Calculated properties

[r2SCAN meta-GGA] In₃Pt₂ (#164), (011̄1) surface plane: surface energy = 0.87 J/m²